compound & symmetry & system & method & remark & defect formation energy [eV] \\
\hline
VSi$_2$ & I4/mmm, no. 139 & neutral vanadium-on-silicon antisite defect, supercell of 27 atoms, under vanadium-rich conditions & optB88-vdW & doubtful: it includes the strain energy of another functional's geometry & 0.4 \\
YbCrO$_3$ & Pnma, no. 62 & neutral oxygen self-interstitial, 40-site supercell, all Δμ = 0 relative to the elemental phases & r2SCAN & doubtful: it includes the strain energy of another functional's geometry & 2.9 \\
Zn$_2$STe & Cm, no. 8 & neutral sulfur-on-zinc antisite defect (site 2 of 6), 36-site supercell, all Δμ = 0 relative to the elemental phases & r2SCAN & - & 3.0 \\
Sc2ZrGa9 & P4/mmm & neutral C interstitial, 48-atom cell, from the pure elements & HSE06 & doubtful: it includes the strain energy of another functional's geometry & 2.0 \\
ZrSn$_2$Se$_6$ & P-3m1, no. 164 & neutral tin-on-zirconium antisite defect, 36-site supercell, all Δμ = 0 relative to the elemental phases & r2SCAN+D3(BJ) & - & 4.0 \\
Si$_3$Ge$_2$Sn & Pm, no. 6 & neutral germanium-site vacancy (next to 1 Si and 3 Sn), 24-site supercell, all Δμ = 0 relative to the elemental phases & PBEsol & - & 1.2 \\
Y$_2$Pt$_2$Pd$_4$B & I4/mmm, no. 139 & neutral palladium-site vacancy, 36-site supercell, all Δμ = 0 relative to the elemental phases & HSE06 & doubtful: it includes the strain energy of another functional's geometry & 1.8 \\
BaFeCoP2 & I-4m2 & neutral Ba vacancy, 25-atom cell, from the pure elements & vdW-DF & doubtful: it includes the strain energy of another functional's geometry & 2.0 \\
V$_4$PdS$_8$ & I-4m2, no. 119 & neutral sulfur-site vacancy (4-fold site), 26-site supercell, all Δμ = 0 relative to the elemental phases & BEEF-vdW & doubtful: it includes the strain energy of another functional's geometry & 0.9 \\
CaPt4Al6 & P-6m2 & neutral Al-on-Pt antisite (10-fold site), 66-atom cell, from the pure elements & PET-OMat-S (machine-learned potential) & - & 2.0 \\
Ni2VPO7 & Cm & neutral O vacancy (site 3 of 5), 33-atom cell, from the pure elements & r2SCAN & - & 4.7 \\
Sc5CuZn4 & P4/mmm & neutral Sc vacancy (site 3 of 3), 40-atom cell, from the pure elements & PBEsol & - & 2.0 \\
SnSi4Ge5 & Imm2 & neutral Sn-on-Ge antisite (site 5 of 5), 30-atom cell, from the pure elements & PET-MAD-S 1.6 (machine-learned potential) & - & 0.3 \\
K$_3$Ag$_2$F$_7$ & Ccce, no. 68 & neutral potassium-site vacancy (9-fold site), 24-site supercell, all Δμ = 0 relative to the elemental phases & vdW-DF-cx & doubtful: it includes the strain energy of another functional's geometry & 5.5 \\
In$_3$Ga$_4$PAs$_6$ & P1, no. 1 & neutral gallium-site vacancy (site 4 of 4), 28-site supercell, all Δμ = 0 relative to the elemental phases & r2SCAN & - & 3.7 \\
In6Al2P5Sb3 & Pm & neutral In vacancy (site 6 of 6), 32-atom cell, from the pure elements & SevenNet-0 (machine-learned potential) & - & 2.6 \\
Cd$_6$S$_5$Se & Cm, no. 8 & neutral sulfur-site vacancy (site 2 of 5), 36-site supercell, all Δμ = 0 relative to the elemental phases & r2SCAN & - & 3.0 \\
LaScRhSi2 & I-4m2 & neutral Rh vacancy, 25-atom cell, from the pure elements & SCAN+rVV10 & doubtful: it includes the strain energy of another functional's geometry & 2.7 \\
WMo3Ge5Si3 & P4mm & neutral Ge-on-Si antisite (next to 1 Ge, 1 Mo, 4 Si and 4 W), 48-atom cell, from the pure elements & PET-OMat-S (machine-learned potential) & - & 0.7 \\
Ni$_2$InSn & Pmm2, no. 25 & neutral tin-site vacancy (site 3 of 3), 24-site supercell, all Δμ = 0 relative to the elemental phases & LDA & doubtful: it includes the strain energy of another functional's geometry & 2.1 \\
ZnAl & P4/nmm, no. 129 & neutral aluminum-on-zinc antisite defect, supercell of 32 atoms, under aluminum-rich conditions & HSE06 & doubtful: it includes the strain energy of another functional's geometry & 0.1 \\
weberite (Na$_2$MgAlF$_7$) & - & neutral sodium-site vacancy (4-fold site), 44-site supercell, all Δμ = 0 relative to the elemental phases & SOGGA11 & doubtful: it includes the strain energy of another functional's geometry & 5.8 \\
Mg3Hf3Zr & P63/m & neutral Hf interstitial, 28-atom cell, from the pure elements & r2SCAN & - & 2.4 \\
In5Se8 & I-4m2 & neutral In-on-Se antisite (3-fold site), 26-atom cell, Se-rich & PBEsol & - & 0.6 \\
InAl$_4$N$_5$ & Imm2, no. 44 & neutral nitrogen-site vacancy (next to 2 Al and 2 In), 50-site supercell, all Δμ = 0 relative to the elemental phases & r2SCAN & - & 3.4 \\
Sn2WMoS8 & P3m1 & neutral Sn vacancy (site 1 of 2), 36-atom cell, from the pure elements & r2SCAN+D3(BJ)-ATM & - & 3.9 \\
Ca$_2$Ni$_3$AlSi$_4$ & P-4m2, no. 115 & neutral nickel-site vacancy (5-fold site), 30-site supercell, all Δμ = 0 relative to the elemental phases & OFR2 & doubtful: it includes the strain energy of another functional's geometry & 1.9 \\
Ca$_5$P$_3$H & P6$_3$/mcm, no. 193 & neutral calcium self-interstitial, 36-site supercell, all Δμ = 0 relative to the elemental phases & LDA & doubtful: it includes the strain energy of another functional's geometry & 2.1 \\
Sc$_2$Bi$_2$Sb$_2$Te$_9$ & - & neutral antimony-on-tellurium antisite defect (site 8 of 9) in a sheet, 30-site supercell, all Δμ = 0 relative to the elemental phases & HSE06 & doubtful: it includes the strain energy of another functional's geometry & 1.1 \\
Ir$_3$Si$_7$ & Im-3m, no. 229 & neutral silicon-site vacancy (next to 3 Ir and 1 Si), supercell of 40 atoms, under iridium-rich conditions & SevenNet-0 (machine-learned potential) & - & 0.0 \\
Pt$_5$Cu$_3$ & P1, no. 1 & neutral platinum-site vacancy (site 4 of 5), supercell of 24 atoms, under copper-rich conditions & mBEEF & doubtful: it includes the strain energy of another functional's geometry & 1.3 \\
Mo2V2S3Te5 & P3m1 & neutral V-on-Te antisite (site 5 of 5), 36-atom cell, from the pure elements & PET-OMat-S (machine-learned potential) & doubtful: it includes the strain energy of another functional's geometry & 1.8 \\